Simulation summary

Compound; System; Functional; Remark; Change in the electron barrier on polarization switching (pointing away from the electrode minus toward it) [eV]
P4mm BaTiO3(001) ferroelectric capacitor with SrO-terminated SrRuO3(001) top and bottom electrodes in short circuit; ferroelectric thickness 25 cation layers, TiO2 terminal planes, cubic perovskite SrRuO3 contacts strained to match the film, ideally abrupt interfaces, one domain; spin-polarized r2SCAN+rVV10 on geometries relaxed without spin; "the same calculation in r2SCAN+rVV10 missed its lab check; a band edge is near the Fermi level in r2SCAN+rVV10, so carriers may spill into the film; includes any change in the interface's bonding"; 0.93
short-circuited Pt/BaTiO3/Pt heterostructure (tetragonal P4mm film, all layers (001)-oriented); 17 cation planes thick, ending in BaO, at -3% biaxial strain, fcc Pt strained to fit the film, single domain; TASK on r2SCAN+rVV10 geometries; "the same calculation in r2SCAN+rVV10 missed its lab check; an interface reacted; includes any change in the interface's bonding"; -0.29
polar Pca2_1 Hf0.5Zr0.5O2(001) slab between the (110) faces of two tungsten electrodes shorted together; 8 cation layers thick, ordered alloy under -1% biaxial strain, bcc W strained to match the film, abrupt interfaces, single domain, polarization relative to cubic fluorite; LDA on r2SCAN+rVV10 geometries; "the same calculation in r2SCAN+rVV10 missed its lab check; includes any change in the interface's bonding"; -0.18
short-circuited TiN(111)/Hf0.5Zr0.5O2(001)/TiN(111) capacitor with a polar Pca2_1 film and Ti-terminated electrodes; 8 cation planes thick, ordered alloy, rock-salt TiN strained to fit the film, abrupt single-domain model, polarization counted from cubic fluorite, with 1 O removed for each outermost cation at its top interface, at the bottom electrode; LDA on r2SCAN+rVV10 geometries; "the same calculation in r2SCAN+rVV10 missed its lab check; a band edge is near the Fermi level in r2SCAN+rVV10, so carriers may spill into the film; includes any change in the interface's bonding"; 0.24
wurtzite-phase Al0.67Sc0.33N(0001) layer between two aluminum (111) contacts held at the same potential; 8 cation planes thick, ordered alloy with zigzag chains of the rarer cation, fcc Al strained to fit the film, abrupt single-domain model, with 2/3 N added for each outermost cation at its top interface, at the top electrode; PBEsol on r2SCAN+rVV10 geometries; "the same calculation in r2SCAN+rVV10 missed its lab check; an electrode reconstructed; includes any change in the interface's bonding"; -0.01